{"formula": "SnSiF8", "case": "sheet", "xc": "HSEsol", "theoretical E_gap [eV]": 6.58}
{"formula": "Ag2PbSbI", "sg": "P3m1", "case": "lattice parameters set to Ag2PbAsI values", "xc": "rev-vdW-DF2", "remark": "without LO-TO splitting", "highest phonon wavenumber at q = 0 (without LO–TO splitting) [cm^-1]": 166}
{"formula": "AgScPBr", "sg": "R3m", "xc": "r2SCAN", "theoretical E_gap [eV]": 1.75}
{"formula": "Fe2OF3", "sg": "Amm2", "xc": "PBE", "remark": "doubtful", "net spin moment [μB per atom]": 1.11}
{"formula": "Zn2SSe", "sg": "P-4m2", "case": "-1.2% [001] uniaxial strain", "xc": "PET-OMat-S (machine-learned potential)", "atomic volume [Å3/atom]": 21.8}
{"formula": "CaMgGeSe3", "sg": "P-6", "xc": "PET-OMat-S (machine-learned potential)", "shear modulus (VRH average) [GPa]": 15.27, "aggregate Young's modulus Y (VRH) [GPa]": 40.73, "C11 [GPa]": 67.08, "C12 [GPa]": 46.06, "C13 [GPa]": 11.87, "C33 [GPa]": 94.72}
{"formula": "WMoS2Se2", "sg": "P-6m2", "case": "biaxial ε_∥ = -4.5%, (0001) plane", "xc": "GFN1-xTB (tight binding)", "atomic volume [Å3/atom]": 16.8}
{"formula": "RhCo11", "sg": "Pmm2", "case": "under an applied pressure of 20 GPa", "xc": "SCAN", "theoretical E_gap [eV]": 0.00}